BiCl3 in Cmcm, orthorhombic by r²SCAN -> E_form -1.14 eV/atom [measured: BiCl3 (phase not stated): formation enthalpy -90.5 kcal/mol (298 K)]